HSE gives TiCu₃ (P6₃/mmc) a density of states N(E) averaged over approximately EF ± 0.4 eV of 0.675 states/eV per atom.